MS1 gives the (0001) surface of YAgSSe (R-3m) (10.9 Å film) a calculated Eg (direct) of 2.046 eV.

As measured, bulk Al2S3 (α, P61) has a band gap of 4.1 eV (300 K). rev-vdW-DF2 gives the (100) surface of Al2S3 (C2/m) (14.9 Å film) a calculated Eg (direct) of 1.756 eV.

GW (G0W0 from r2SCAN) predicts that a freestanding sheet of PtSn₂S₆ (C2/m) (1 layer) has a calculated Eg (direct) of 3.606 eV.

HISS+SOC predicts that the (101) surface of LiLuS2 (I41/amd) (9.5 Å film) has a calculated Eg (direct) of 4.095 eV.

r2SCAN gives the (11-20) surface of CuScSe₂ (P3m1) (7.8 Å film) a calculated Eg (direct) of 1.512 eV.

HSE06 gives the (1 0 0) surface of GaIn₂PSb₂ (I-4m2) (6.6 Å film) a calculated Eg (direct) of 0.992 eV.

HSE06+D3 predicts that a freestanding sheet of W₂S₂SeTe (Cm) (2 layers) has a calculated Eg (direct) of 1.378 eV.

HSE06 predicts that the (100) surface of Mg2HfO4 (C2/m) (5.3 Å film) has a calculated Eg (direct) of 5.752 eV.